crystal, space group, system, method, remark, result
LaYAg₂, P4/mmm, -, r²SCAN, -, enthalpy of formation -0.30 eV per atom
Na₃SbTe₃, R3m, -, MACE-MPA-0 (machine-learned potential), doubtful: it relaxed to a cell whose proportions differ from the given one's by over 8%, enthalpy of formation -0.63 eV per atom
ScZr₃, Pmm2, using the YZr₃ cell parameters, rev-vdW-DF2, "doubtful: the average over energy may be far from the value at the Fermi level itself, and can even change the other way", density of states within about 0.2 eV of the Fermi energy 1.005 states/eV per atom; avg. Fermi velocity vF 2.359 10⁵ m/s
Cd₃Hg₂S₄Te, Imm2, "(100) biaxial strain, ε∥ = +3%, ε⊥ = 0", PBEsol, -, calculated energy gap 0.00 eV